[r2SCAN+D3(BJ)] ZrSnS4 in C2/m: mean distance from the Sn site to its 6 nearest neighbours = 2.571 Å
[DFT-HSE06] Y2ZnSnO6 in C2/m: mean distance from the Sn site to its 6 nearest neighbours = 2.054 Å
[r2SCAN+rVV10] MgSn2I6 in C2/m: mean distance from the Sn site to its 6 nearest neighbours = 3.176 Å
[DFT-PBEsol] Sn3SSeTe in Cm: mean distance from the Sn site to its 6 nearest neighbours = 2.999 Å